Simulation summary

Ag2ZnC2O6 [P-3] | DD-r²SCANH | theoretical smallest direct gap: 5.497 eV
HfBa2OS3 [Immm], -1% biaxial strain in the (001) plane | SCAN0 | theoretical smallest direct gap: 3.451 eV
Zn2CdMg2Se5 [I-4m2], +3.6% uniaxial strain along [100], other dimensions held | hybrid DFT (HSE06) | theoretical smallest direct gap: 2.340 eV | energy relative to the unstrained cell: 8.333 meV/atom | uniaxial stress, positive in tension: 2.981 GPa
CdZn2Ca3S3Se3 [Cm] | hybrid DFT (HSE06) | theoretical smallest direct gap: 2.544 eV
anatase TiO2 [I4_1/amd], -1% uniaxial strain along [100] | DFT (r2SCAN) | theoretical smallest direct gap: 2.903 eV [observed: unstrained TiO2 (anatase, I41/amd): smallest direct gap 3.5 eV]
LiNa3Se4 [Amm2] | DFT-PBEsol | theoretical smallest direct gap: 1.208 eV
Mg2SiSe4 [P-3m1] | TPSSh | theoretical smallest direct gap: 2.176 eV | median energy of the optical transitions: 6.884 eV
C4O2Se4 [P2_1/c], at 1.5 GPa | BEEF-vdW | theoretical smallest direct gap: 2.514 eV
Zn2SrRb2S4 [C2/m], on the lattice of Rb2CaZn2S4 | hybrid DFT (HSE06) | theoretical smallest direct gap: 3.547 eV
LiKTeBr4Cl2 [C2] | DD-r²SCANH | theoretical smallest direct gap: 4.219 eV
C3S8 [P-1] | r²SCAN+D3(BJ) | theoretical smallest direct gap: 1.771 eV
AlNa2BO4 [I-4] | DFT (r2SCAN) | theoretical smallest direct gap: 5.663 eV